According to RPBE, TaMo2N3 (R32) has an energy of formation of -0.44 eV/atom.
At the DFT (PBE) level, the (001) face of Sr2AuC (Cmcm) (d_slab = 5.0 Å) shows a work function of 2.37 eV.
At the DFT-LDA level, FeSe (P4/nmm) (remark: doubtful) shows a density of states within about 0.4 eV of the Fermi level of 0.800 states/eV per atom.
According to MACE-MPA-0 (machine-learned potential), a substitutional As impurity at the P site in NbP (I41md) (1/18 substitution) has a substitution energy of 0.71 eV.
According to DFT (PBEsol), Cl substituting for Te in Hg4TeS3 (P-43m) (1 in 4) has a computed gap between filled and empty levels of 0.000 eV.
At the MACE-MPA-0 (machine-learned potential) level, a neutral In vacancy defect (site 1 of 6) in In6PAs5 (P3m1) (36-atom supercell, referenced to the pure elements) shows a defect formation energy of 2.91 eV.
At the DFT (PBEsol) level, Ga substituting for Si in 3C-SiC (F-43m) (1 in 16) shows a substitution energy of 2.55 eV.
At the DFT-LDA level, VCr3B3C (Amm2) shows a density of states within about 0.2 eV of the Fermi level of 0.656 states/eV per atom.
At the DFT (PBE) level, ZrNb5CN5 (P3m1) shows a density of states within about 0.4 eV of the Fermi level of 0.298 states/eV per atom.
At the vdW-DF level, a (11-20) film of GaAlP2 (about 8 Å thick ({110} on the underlying cubic axes), with N for the outermost P) shows an electron affinity of 4.75 eV.
At the DFT (PBEsol) level, Fe3CuCo4Mn4Ni4 (I4mm) (remark: doubtful: it includes the strain energy of another functional's geometry) shows an energy of formation of 0.06 eV/atom.
At the DFT (r2SCAN) level, the (010) face of Ti2CN (Pmmn) (d_slab = 8.5 Å) shows a work function of 3.38 eV.